First-principles data

Ba2PbBr3I3 [P3] by ωB97X (remark: doubtful: it includes the strain energy of another functional's geometry) → energy relative to the ordered P-62m structure 52.30 meV atom⁻¹